{"formula": "rearranged form of amorphous Si3N4 with NH2 and NH", "case": "one impact of a neutral 25 eV He atom, incident along the normal, on a line that passes 1.12 Å from N 4.2 Å below the top and 0.41 Å from Si 5.2 Å below the top, slab at 0 K, depths below the host's highest atom, negative above it", "xc": "r2SCAN molecular dynamics", "remark": "the pseudopotentials make the closest collision's repulsion too low; one trajectory, not a mean; a learned potential made the glass", "distance from the projectile to its nearest atom (at 11.7 fs) [Å]": 1.61, "distance from the projectile to its nearest atom (at 13.7 fs) [Å]": 1.31, "distance from the projectile to its nearest atom (at 17 fs) [Å]": 0.92, "distance from the projectile to its nearest atom (at 21.9 fs) [Å]": 1.35, "distance from the projectile to its nearest atom (at 31.2 fs) [Å]": 1.37, "distance from the projectile to its nearest atom (at 44 fs) [Å]": 1.74}